First-principles data

Crystal	Symmetry	Case	Functional	Remark	Result
L21 Ni2ZrAl	-	r2SCAN-relaxed structure	PBEsol + Boltzmann transport with a constant relaxation time	the same calculation in r2SCAN missed its lab check on Hall coefficients for a constant mean free path; the lattice has imaginary phonons at 295 K in one or more functionals	ordinary RH at 295 K (low-field limit, negative if electron-like) 0.303 ×10⁻¹⁰ m³/C
the reaction P2* → 2 P* on Si-terminated TaSi2(10-12)	-	-	rev-vdW-DF2	this method missed its lab check; the surface itself rearranges	activation energy from the adsorbed reactant 0.61 eV
gaseous Al(CH3CH(CH2)CH3)2Cp	-	p = 10 Pa, p(N2) = 100 Pa	unimolecular rate theory on CCSD(T)//PBE0-D3(BJ)	the same calculation in ωB97M-V missed its lab check on main-group rates	log10(total rate constant/s⁻¹) for single-step unimolecular thermal decomposition at 100 °C -6.6; log10(total rate constant/s⁻¹) for single-step unimolecular thermal decomposition at 200 °C -2.4; log10(total rate constant/s⁻¹) for single-step unimolecular thermal decomposition at 300 °C 0.4; log10(total rate constant/s⁻¹) for single-step unimolecular thermal decomposition at 400 °C 2.4; temperature giving a total first-order rate constant of 0.01 s⁻¹ for one-step unimolecular decomposition 210 °C
TiN (100), bare	-	reaction [C4H9S]* + SiH2I2 → I* + [C4H9S]SiH2I at a full inhibitor layer of butanethiol (bound by BuSH → C4H9S* + ½ H2; 5.6 per nm²), A = 1.78 nm² per cell	rev-vdW-DF2//r2SCAN+rVV10	not checked against measurements; a higher saddle may lie on the way; an unconfirmed saddle; other bonds change too; the reference layer relaxed to a lower form	transition-state level, with the zero of energy at the separated reactants 1.66 eV; transition-state energy relative to the adsorbed state 1.92 eV
amorphous Si3N4 with surface densities of 4.3 NH2 and 4.3 NH per nm²	-	reaction N-H* + AlCl3 → N-AlCl2* + HCl, A = 1.16 nm² per cell	r2SCAN+rVV10	not checked against measurements; its edge-sharing tetrahedra may be unusually reactive; one patch of a glass that a learned potential made; the adsorbed by-product has given its proton to another atom; the slab has a lower form	adsorbed-product state energy with respect to the isolated reactants -1.93 eV; byproduct desorption energy, E_des 0.95 eV
amorphous SiO2 with 4.1 OH per nm²	-	hexamethyldisilazane adsorbed, 1.45 nm² cell, gas at 10 Pa	transition-state theory on rev-vdW-DF2//r2SCAN+rVV10	not checked against measurements; one patch of a glass that a learned potential made; the reference surface relaxed to a lower form; the slab has a lower form	lg θeq for molecular adsorption at 250 °C, with no reactions considered -4.9
isolated neutral Kr–Sr atom pair	-	lowest electronic state found, unrestricted calculation	scalar-relativistic MP2	unlike r2SCAN's	net number of unpaired spins at a separation of 0.3 Å 0.00; net number of unpaired spins at a separation of 1 Å 0.00; net number of unpaired spins at a separation of 1.3 Å 0.00
hydroxylated (-111)-oriented monoclinic HfO2 surface with 2.3 × 10¹⁴ terminal and 2.3 × 10¹⁴ bridging OH per cm²	-	gain peak (mostly the O-H stretch of hydrogen-bonded OH bonded to two Hf) in the infrared difference spectrum (after less before, reacting groups only, field normal to the surface, 20 cm-1 line width) of the step O-H* + SiMe3Cl → O-SiMe3* + HCl, in-plane cell area of 1.3 nm²	r2SCAN+rVV10	not checked against measurements; the product may have lower forms	IR intensity gain per cell, expressed as a single line of equal peak height 45 km/mol
Ru(CH2CHCHCH2)* → Ru(CH2CHCHCH)* + H* on Ru(10-11)	-	-	RPBE//rev-vdW-DF2	-	activation energy from the adsorbed reactant 0.42 eV
isolated neutral K–In atom pair	-	μ < 0 if In is δ−, lowest-energy electronic solution found	scalar-relativistic r2SCAN	-	dipole moment at a separation of 2 Å -7.05 D; dipole moment at a separation of 2.2 Å -7.08 D; dipole moment at a separation of 2.4 Å -7.26 D; dipole moment at a separation of 2.6 Å -7.61 D; dipole moment at a separation of 2.8 Å -5.24 D; dipole moment at a separation of 3 Å -5.90 D
amorphous indium-gallium oxide (1:5 In:Ga)	-	O atom (neighbours Ga at 1.87 Å (which has 4 O), Ga at 1.93 Å (4 O), Ga at 2.01 Å (4 O); 1.69 Å from the defect) at an O vacancy (charge +2; the missing O was bonded to 3 Ga; nearest metals Ga at 1.7 Å, Ga at 2.1 Å, Ga at 2.2 Å, Ga at 2.4 Å and Ga at 3.2 Å)	HSE06 ΔSCF on r2SCAN geometries	not checked against measurements; a learned potential made the glass; without the cell's charged background, about 0.2 eV higher per unit of positive charge	XPS chemical shift ΔEb of the O 1s level relative to its mean in the defect-free film 1.01 eV
2H-WS2	P63/mmc	interstitial H, 2H polytype, at the measured lattice, charge -1	r2SCAN	such values missed their lab check, which had only other elements	initial-state ΔBE(S 2p) vs. defect-free crystal (single atom at r = 1.5 Å from defect center) -0.14 eV; initial-state chemical shift of the S 2p binding energy with respect to the defect-free host, averaged over 2 atoms located 2.4 Å from the center of the defect -0.33 eV; initial-state chemical shift of the S 2p binding energy with respect to the defect-free host, averaged over 2 atoms located 2.6 Å from the center of the defect -0.18 eV; initial-state ΔBE(S 2p) vs. defect-free crystal (single atom at r = 3.0 Å from defect center) -0.18 eV; initial-state chemical shift of the W 4f binding energy with respect to the defect-free host, averaged over 2 atoms located 3.1 Å from the center of the defect -0.47 eV; initial-state ΔBE(W 4f) vs. defect-free crystal (single atom at r = 3.5 Å from defect center) -0.35 eV